DFT (LDA) predicts that a sheet of 1T-S2Ta (1-layer) has a density of states N(E) averaged over approximately EF ± 0.2 eV of 0.506 states/eV per atom.